Computed values

According to r2SCAN+rVV10, C16H10CdN6S2 [P-1] has a rms displacement at 298 K (Cd, a) of 0.130 Å, a rms displacement at 298 K (Cd, b) of 0.175 Å, a rms displacement at 298 K (Cd, c) of 0.124 Å, a rms displacement at 298 K (C, a) of 0.134 Å, a rms displacement at 298 K (C, b) of 0.156 Å and a rms displacement at 298 K (C, c) of 0.124 Å. At the r2SCAN+U level, MgFeGe2O6 [C2/c] (at a temperature of 600 K) shows a median free path (heat carriers) of 31 nm, a median speed (heat carriers) of 3.5 km/s and a median lifetime (heat carriers) of 7.4 ps.